Calculated properties

| Crystal | Symmetry | System | Method | Remark | Result |
|---|---|---|---|---|---|
| Cs2MnF5 | P4/mmm, no. 123 | +1% biaxial strain in the (001) plane | HSE06 | not the ground state | calculated band gap E_g 3.16 eV |
| LiZn2AlSe4 | I-4, no. 82 | - | r2SCAN | - | directionally averaged hole effective mass (harmonic mean) 0.446 m₀; G_VRH 25.29 GPa; E_Hill 65.58 GPa; C11 74.66 GPa; C12 43.81 GPa |